| compound | symmetry | system | theory | remark | result |
|---|---|---|---|---|---|
| F-terminated m-ZrO2(-111) (18.0 F nm⁻²) | - | reaction ZrH3* + F* → Zr vacancy + ZrH3F(g) at a top Zr atom (originally bonded to 6 F; already out on the surface, 6.4 Å from its lattice site), surface: rebuilt, cell area: 1.33 nm² | HSE06-D3(BJ)//r2SCAN+rVV10 | not checked against measurements; includes a rearrangement of the surface; the surface has many rebuilt forms, and lower ones may exist; the surface is metastable, as it has a lower form | energy to desorb the etch product 3.96 eV |
| P at the Rh(111)/Ti(0001) coincidence interface | - | solute coverage 1 atom per 1.00 nm², 16:13 coincidence cell, 13.9° rotation, Ti strained 1.6% and 1.6% | DFT-PBEsol | the same calculation in r2SCAN missed its lab check; an idealized interface, with no sites tried inside the Ti; the conductor would break within itself first | Rice-Wang change in work of separation per solute atom, solute on the Ti fracture surface (negative if embrittling) -0.76 eV |
| In adatom on clean wz-ZnO(10-10), single-adatom limit | - | - | r2SCAN+rVV10 | - | adatom–O bond length (shortest) at the lowest-barrier diffusion transition state 2.23 Å; elevation above the unadsorbed surface's outermost atom at the activated state of the easiest hop 1.83 Å; Bader charge at the saddle point of the lowest-barrier hop 0.55 e; adatom local spin magnetic moment, magnitude, by Hirshfeld analysis at the saddle of the minimum-barrier hop 0.32 μ_B |
| MoCl5(g) + 5/8 Si2H6(g) = Mo(s) + 5/4 SiCl4(g) + 15/8 H2(g) | - | - | r2SCAN+rVV10//rev-vdW-DF2 | this method missed its lab check, putting depositions too far uphill | electronic energy of reaction -3.46 eV; Gibbs free energy of reaction at 200 °C and 1 bar partial pressure of each gas -4.10 eV; Gibbs free energy of reaction at 300 °C and 1 bar partial pressure of each gas -4.21 eV; Gibbs free energy of reaction at 400 °C and 1 bar partial pressure of each gas -4.33 eV |
| wurtzite GaN | P63mc | interstitial Au, charge +2, spin 1/2, about Cs symmetry, nucleus: Ga with 4 N at 1.94 to 1.96 Å, 3.24 Å from the atom with the most spin | DFT-HSE06 | the isotropic part lacks core polarization | smallest-magnitude principal value of the ⁶⁹Ga hyperfine tensor -4.92 MHz; ⁶⁹Ga principal hyperfine coupling constant (second largest in magnitude) -5.94 MHz; largest-magnitude principal value of the ⁶⁹Ga hyperfine tensor -6.37 MHz |
| a-In–Ga–Zn–O with cation ratio In:Ga:Zn = 5:1:3 | - | O atom (bonded to 3 In and 1 Zn at 2.00 to 2.22 Å), quenched sample no. 6, free of defects | DFT-r2SCAN | such values missed their lab check; a learned potential made the glass | ¹⁷O NMR quadrupolar coupling parameter C_Q 4.60 MHz; asymmetry parameter η of the electric field gradient tensor 0.73 |
| amorphous SiO2 with 2.1 OSiMe3 and 2.1 OH per nm² | - | recoil ejection of Si(CH3)3 from the surface, kick along the outward normal to the group Si(CH3)3 as a whole, which has 1 Si-O bond to the surface and whose Si lies 2.09 Å below the highest atom, 1.45 nm² cell at 0 K, one trajectory after a recoil of 11.59 eV | r2SCAN molecular dynamics | a learned potential made the glass | potential energy gain after 10.3 fs 1.48 eV; potential energy gain after 20.8 fs 2.92 eV; potential energy gain after 31.3 fs 4.04 eV; potential energy gain after 44.8 fs 5.29 eV; potential energy gain after 61.3 fs 6.32 eV; potential energy gain after 80.8 fs 7.20 eV |
| reaction of adsorbed Si2H6 with adsorbed I to form adsorbed SiH3SiH2 and HI on the Si-terminated (210) surface of TiSi (lattice constants b < c < a) | - | - | RPBE//rev-vdW-DF2 | an adsorbate has partly split; only an estimate, as no saddle converged | ΔE‡ from the separately adsorbed reactants 1.33 eV |
| gas-phase ligand exchange Mo(CH2CHCH2)Cp(CO)2 + Al(CH3)3 → Mo(CH2CHCH2)(CH3)(CO)2 + Al(CH3)2Cp | - | - | ωB97X-D3(BJ) | - | ΔS_rxn at 298 K and 1 bar 33.1 J/(mol K) |
| amorphous InGaO_x (In/Ga = 2/1) | - | O atom (neighbours Ga at 2.08 Å (which has 5 O), In at 2.17 Å (4 O), In at 2.25 Å (5 O), In at 2.32 Å (6 O); 3.05 Å from the defect) at an O vacancy (charge +2; the missing O was bonded to 3 In; nearest metals In at 2.3 Å, In at 2.6 Å, Ga at 2.9 Å, In at 3.3 Å and Ga at 3.4 Å), broadening of 1 eV, energy axis shifted so the ZnO peak matches experiment | LAK with a full core hole on r2SCAN geometries | such values missed their lab check; a learned potential made the glass | O K-edge absorption onset at a cross section of 0.25 Mb 530.60 eV; centre of gravity of the oxygen K-edge X-ray absorption spectrum over 528–548 eV 538.02 eV; O K-edge XANES peak energy (peak 1 of 3) 532.1 eV; absorption peak position E_peak at the O K edge (peak 2 of 3) 534.2 eV; hν at O K-edge XAS peak 3 of 3 539.5 eV |
| InAlP2 | P-4m2 | ruthenium interstitial defect | DFT-HSE06 | a lower state may be missing; this method missed its lab check on levels | zero-phonon transition energy for electron capture by the q = +1 defect 1.21 eV; reorganisation energy λ for electron capture by a centre of charge +1 0.27 eV; average phonon energy for electron capture in charge state +1 28 meV; Huang–Rhys factor (lower bound) for electron capture in the +1 charge state 9.6; classical electron capture barrier for charge state +1 0.81 eV; PL peak position for radiative electron capture by the +1 charge state 0.94 eV |
| grain-boundary diffusion of H in the Σ9 (114)[1-10] symmetric tilt boundary of bcc W | - | - | DFT-r2SCAN | this method missed its lab check | total activation energy for diffusion along [1-10] 0.24 eV; total activation energy for diffusion along [22-1] 1.12 eV; minimum activation energy over directions, referenced to bulk diffusion 0.02 eV; activation enthalpy of s·δ·Dgb relative to volume diffusion, lowest-energy direction -1.05 eV |
| gas-phase reaction Ru(EtCp)(dmpd) + Si(NH2)4 → Ru(dmpd)(NH2) + Si(NH2)3(cyclo[C(CH2CH3)CHCHCHCH]) | - | second reactant: a molecular model of an amino group; surface modeled: silicon nitride; dmpd: 2,4-dimethylpentadienyl | transition-state theory with Eckart tunneling on PW6B95-D3(BJ)//ωB97X-D3(BJ) | not checked against measurements; another of the model's groups binds in the highest saddle, which may lie too low; a lower saddle may exist | log₁₀ of the second-order rate constant (cm³ molecule⁻¹ s⁻¹) in the infinite-pressure limit at 100 °C -50.0; log₁₀ of the second-order rate constant (cm³ molecule⁻¹ s⁻¹) in the infinite-pressure limit at 200 °C -42.4; log₁₀ of the second-order rate constant (cm³ molecule⁻¹ s⁻¹) in the infinite-pressure limit at 300 °C -37.9; log₁₀ of the second-order rate constant (cm³ molecule⁻¹ s⁻¹) in the infinite-pressure limit at 400 °C -34.7 |
| NaCl | Fm-3m | in shear on (111) along [11-2], other stresses relaxed | RPBE | not checked against measurements; in r2SCAN an instability sets in before the peak | engineering shear strain at peak shear stress 36.8 % |
| InAl3P4 | P-43m | Ta on In's site, an ordered alloy | DFT-HSE06 | - | shortest Ta–P separation, defect charge +2 2.39 Å; distance of the Ta atom from the lattice site, charge +2 0.03 Å; shortest Ta–P separation, defect charge +1 2.42 Å; distance of the Ta atom from the lattice site, charge +1 0.02 Å; shortest Ta–P separation, defect charge 0 2.44 Å; distance of the Ta atom from the lattice site, charge 0 0.01 Å |
| V-doped Si3Ge (P-4m2, 2.08% of Si sites substituted, 7.5×10²⁰ cm⁻³) | - | ordered alloy, charge-neutral dopants repeated periodically, Si_2Ge_2-coordinated site, cell at the pristine-host r2SCAN lattice, site symmetry mm2 (C2v), spin-orbit omitted | DFT-r2SCAN | not checked against measurements; another form is close in energy, and other methods may prefer it | total spin moment per impurity 1.02 μ_B; local magnetic moment of V 1.29 μ_B; magnetic moment μNN on the neighbors of V -0.17 μ_B |